First-principles data

- bismite (Bi₂O₃): the study of doping limits (r2SCAN+rVV10, against HSE06's band edges) p-type pinning level E_pin − E_VBM 0.70 eV
- Cr1 F48 Se7 (112̄0) surface (R3̄, no. 148), without spin polarization: r2SCAN+rVV10 surface energy γ 0.12 J/m2
- Ag1 In1 Te3 Zn1 (Cm, no. 8): HSE06+D3 computed band gap 1.14 eV
- Mg4 O5 Zn1 (I4/m, no. 87): HSE06 hybrid DFT computed band gap 5.25 eV
- chalcopyrite AgAlSe₂ (I4̄2d, no. 122): DD-RSH-CAM with spin-orbit coupling computed lowest direct band-to-band transition energy minus band gap in DD-RSH-CAM 0.00 eV
- As2 Ca1 Pd4 (221) surface (P4₂/mnm, no. 136): r2SCAN meta-GGA surface energy γ 1.05 J/m2
- Cd8 Sb15 Se1 Si8 (C2, no. 5): HSEsol volumetric mass density 5.39 g/cm3, E_compound − E_competing phases 109 meV per atom
- Ga2 Li1 Rh1 (111) surface (Fm3̄m, no. 225): r2SCAN meta-GGA surface energy γ 0.96 J/m2
- Lu2 O3 (Ia3̄, no. 206), without spin polarization: r2SCAN meta-GGA computed band gap 4.09 eV; vs lab value: Lu2 O3 (cubic, Ia-3): band gap 5.8 eV
- zinc-blende SnGe (100) surface: RPBE E_ads(H) from RPBE -0.19 eV
- anti-CdCl2-type Cs2O (R-3m): r2SCAN+rVV10 enthalpy of formation -1.20 eV atom⁻¹; vs lab value: formation enthalpy -346 kJ/mol (anti-CdCl2 type)
- In24WAs7Te24 (Cm): r2SCAN+rVV10 computed band gap 0.19 eV
- Ba1 Hg9 Mg2 (I4₁/amd, no. 141): r2SCAN meta-GGA compression modulus 42 GPa
- Co2 Ge3 Sc3 (Cmcm, no. 63), neutral vacancy on the Sc sublattice, Sc-rich conditions: r2SCAN meta-GGA ΔEf 3.17 eV
- Ga1 Mg3 Rh3 (Cmmm, no. 65): DFT-LDA compression modulus 116 GPa
- CuNi9O10 (P-1): r2SCAN meta-GGA volumetric mass density 6.89 g/cm3, E_compound − E_competing phases 23 meV per atom, energy of cohesion 4.81 eV atom⁻¹